Computed values

Formula & Symmetry & System & Theory & Remark & Result \\
\hline
rearranged form of amorphous Al2O3 with F & - & one impact of a neutral 50 eV Ar atom, incident along the normal, aimed at a point 0.1 Å from the highest Al atom, on a line that passes 0.84 Å from F 1.3 Å above the top and 0.10 Å from Al at the top, slab at 0 K, depths below the host's highest atom, negative above it & r2SCAN molecular dynamics & one trajectory, not a mean; a learned potential made the glass & instantaneous projectile kinetic energy (t = 0.8 fs) 50.02 eV; instantaneous projectile kinetic energy (t = 5 fs) 49.87 eV; instantaneous projectile kinetic energy (t = 9.2 fs) 48.30 eV; instantaneous projectile kinetic energy (t = 13.4 fs) 39.87 eV; instantaneous projectile kinetic energy (t = 19 fs) 26.26 eV; instantaneous projectile kinetic energy (t = 25.6 fs) 13.21 eV \\
amorphous Ga-Zn oxide (Ga:Zn = 5:1) & - & O atom (bonded to 3 Ga; 3.43 Å from the defect) at interstitial H (charge -1; as a hydroxyl; nearest metals Ga at 2.5 Å, Ga at 2.8 Å, Ga at 2.8 Å, Ga at 2.8 Å and Zn at 3.2 Å) & HSE06 on r2SCAN geometries & such values missed their lab check; a learned potential made the glass; metals trap two of the electrons & ¹⁷O C_Q 4.07 MHz \\
reaction Ru(EtCp)* + H* → Ru* + EtCpH* on Al/Ru-terminated RuAl(110) & - & EtCpH: 1-ethylcyclopentadiene & optB88-vdW//rev-vdW-DF2 & this method puts whole depositions too far uphill & reaction energy with each species adsorbed separately 1.35 eV \\
Si2H6* dissociation into SiH3SiH2* and H* on Si-terminated TaSi2(10-12) with 6.5 preadsorbed I atoms per nm² & - & simulation cell of 1.53 nm² in the surface plane & RPBE//rev-vdW-DF2 & the surface itself rearranges; an adsorbed state may be short-lived; the layer rearranges into a higher form than its reference, and a lower one may exist; the search may have missed a lower arrangement of the layer; the reactant is unbound in this method, so this means little & activation energy from the adsorbed reactant 1.99 eV \\
a (111) superlattice of rock-salt SrO and BaO & - & 3 and 1 cation planes in turn, stress-free, space group R-3m, pseudocubic axes a ≤ b ≤ c, single domain at 0 K and fixed strain & r2SCAN+rVV10 with PBEsol's Born charges and ε∞ & not checked against measurements & lowest principal static dielectric constant 21.3; intermediate principal value of the static permittivity tensor 22.7; static relative permittivity εr (maximum principal value) 22.7 \\
V_O with 2 N substituting for 2 adjacent O, near the amorphous HfO2/amorphous In2O3 interface & - & 5.4 angstroms inside the HfO2 (amorphous) from interface 1 & r2SCAN & one site in one model; a nearby site is lower; a lower state of another sort isn't counted; a lower structure may be missing; involves a charge at which two N have bonded as N2 or its anion; the defect moves or rebonds away from this site; an unsure charge correction; not checked against measurements & passivation energy E_pass with N2 and O2 molecules as atom reservoirs, negative for exothermic, at mid-gap EF of amorphous In2O3 3.72 eV \\
thallium-doped Si3Ge (P-4m2) with [Tl_Ge] = 1.5×10²¹ cm⁻³ (12.5% of that sublattice) & - & ordered alloy, periodically repeated neutral dopants, lattice constants fixed at the undoped r2SCAN values, no SOC & TASK on r2SCAN geometries & not checked against measurements; the mass is rough, as the band is strongly mixed & carrier group velocity at the Fermi surface divided by that of the pristine host band, corrected for the array's zone folding 0.99 \\
zb-Zn0.67Mg0.33O with 4.17% of the cations replaced by Li and 2.08% of the O sites left vacant for charge compensation & - & no applied stress, one SQS realization with cell contents Zn30Mg16Li2O47 & LDA & not checked against measurements & relative energy with respect to the wurtzite phase 29.3 meV per formula unit \\
decomposition of SiCl4* to SiCl3* + Cl* on the Ni/Si termination of NiSi(111) in the presence of preadsorbed nickel (7.8 atoms/nm²) & - & simulation cell of 1.16 nm² in the surface plane & RPBE//rev-vdW-DF2 & DFT didn't follow the whole path & apparent activation energy relative to the gas-phase reactant 0.32 eV \\
AlN & P63mc & ordered alloy with O on 1 of 8 N sites, wurtzite structure, neutral Al8N7O cell of symmetry P1, in tension along [0001], other stresses relaxed & r2SCAN & the cell distorts with no load, and only one orientation of that was followed; a metastable form, as the cell has a lower one with no load & ΔV/V0 at 13.3% tensile strain 10.0 %; ΔV/V0 at 13.6% tensile strain 10.4 % \\
zinc-blende GaP & F-43m & Tc on Ga's site, charge -1, spin 1/2, about C3v symmetry, nucleus: Ga with 4 P at 2.34 to 2.37 Å, 3.93 Å from the atom with the most spin, mean of 3 alike & r2SCAN on HSE06 geometries & - & N↑ − N↓ in the atom's Voronoi cell 0.035 electrons \\
threefold-coordinated Si atom bonded to two Si and one O, close to the HfSiO4/Si(001) interface & - & 0.6 Å into the Si from interface 2, the lower (001) face of Si against HfSiO4, total charge 0, reaction: Si-F + H2O → Si-OH + HF & HSE06 & one path at one site in one model; not checked against measurements & reactant-state energy measured from the neutral passivated site and a gas-phase H2O molecule at infinite separation -0.48 eV; transition-state energy relative to the isolated neutral passivated site and gas-phase H2O 1.45 eV; E_final − [E(isolated neutral passivated site) + E(H2O, gas)] 0.41 eV \\
zinc blende Al0.67Sc0.33N with Zn on 8.33% of the cation sites and Si on 8.33% of the cation sites & - & stress-free, one quasi-random Al24Sc16Si4Zn4N48 cell & r2SCAN & not checked against measurements & a 4.535 Å \\
wurtzite GaN & - & (V_Ga–F_i) defect complex, total magnetic moment 0 μB for q = -2 and 1 μB for q = -3 & DD-r2SCAN & one charge is never the lowest (negative U) & transition level ε(3−/2−) measured from the VBM 2.91 eV; transition level ε(3−/2−) measured down from the CBM 0.78 eV \\
HfN & Fm-3m & Nb migration by the interstitial mechanism & r2SCAN & not checked against measurements & 3D migration barrier 1.66 eV; solution energy at the highest saddle point, relative to bulk Nb 12.86 eV \\
V & Im-3m & Cl_i defect, most stable position, Cl coordination: 6 V & r2SCAN & run without spin, though r2SCAN would give the crystal moments; rough, from a coarse k-mesh & V_rel 17.1 Å3 \\